Computed values

At the r2SCAN+rVV10 level, tetragonal (P42/nmc) HfO2 with Sr on 3.12% of the cation sites and compensating vacancies on 1.56% of the O sites (clamped to the polar phase's (111) plane at -3% biaxial strain, in its own lowest orientation, one quasi-random Hf31SrO63 cell) (remark: the tetragonal cell is distorted, and is tetragonal only on average) shows a mean Bader charge of Sr of 1.58 e, a mean Bader charge of Hf of 2.72 e and a mean Bader charge of O of -1.36 e.
At the r2SCAN+rVV10 level, monoclinic ZrO2, space group P21/c, doped with strontium (3.12% of cation sites) and containing 1.56% compensating oxygen vacancies (Zr31SrO63 SQS supercell, one configuration, matched to the polar phase's (001) plane at -2% biaxial strain, own lowest-energy orientation) shows a mean Bader charge of Sr of 1.59 e, a mean Bader charge of Zr of 2.67 e and a mean Bader charge of O of -1.34 e.